At the HSE level, K8MnGa7O16(OH)4 [P1, #1] shows a calculated least direct gap of 1.88 eV and a calculated band gap with spin-orbit coupling of 1.82 eV. At the r2SCANh level, LiMnO2 [I4_1/a, #88] shows a calculated least direct gap of 2.43 eV and a density of 4.31 g/cm³. When LiMnO2 (orthorhombic, Pmmn) is measured, the density is 4.2 g/cm³. According to r²SCAN, Co3Cu5Be2 [P4/mmm, #123] has a largest atomic moment of 1.58 μB, a magnetisation of 0.01 T, a size of the spin polarisation at Fermi level of 15 % and a lead of parallel spins over the best other order of -15.5 meV per magnetic atom. According to r²SCAN, TiCrB4 [R-3m, #166] has a volume of 8.2 Å³/atom. At the r²SCAN level, the (11-20) Co2Al2Si surface [P-3m1, #164] (no spin) shows a work function of 4.83 eV. At the r2SCAN+rVV10 level, HfSiF8 [P-42_1m, #113] shows a calculated band gap of 5.71 eV. At the HSE level, Cu2BeO3 [P-4m2] shows a mean altermagnetic splitting in HSE06 of 0.272 eV. At the r2SCAN, with a whole hole level, VCr2AlC2 [P6_3/mmc, #194] (element: C, hole: whole) (remark: may be 1 to 2 eV off in a magnet with no gap) shows a first inflection of the C K edge with a whole hole of 283.1 eV, a first peak of the C K edge with a whole hole of 285.1 eV and a tallest peak of the C K edge with a whole hole of 285.1 eV. According to r²SCAN, Nb3Fe3H [Fd-3m, #227] has a largest atomic moment of 2.63 μB, a magnetisation of 0.85 T, a size of the spin polarisation at Fermi level of 19 % and a lead of parallel spins over the best other order of 153 meV per magnetic atom. According to r2SCAN+DMFT at 600 K with a fixed double counting, BaCuTiTe3 [Cmcm] (double counting: fixed, bands: r2scan, kelvin: 600) has a magnetic ions' share of the states at the poorer edge of the gap by DMFT, taken as 0 if there is no gap or a wide band sets it of 0.00 %. According to r2SCAN+rVV10, InAlNbTe5 [P2_1, #4] (no spin) has a density of 5.50 g/cm³, a cohesive energy of 3.68 eV/atom and a states at Fermi level of 0.279 per eV per atom. At the PBEsol+DMFT at 600 K, paramagnetic level, Nb12VO12 [Im-3m, #229] (double counting: following, bands: pbesol, kelvin: 600) shows a paramagnet's gap by DMFT of 0.0 eV, a mass enhancement by DMFT of 1.13, an electronic heat capacity coefficient γ by DMFT, per formula unit of 31.3 mJ/(mol K²), a lasting local moment by DMFT of 0.10 μB and an instantaneous local moment by DMFT of 1.66 μB.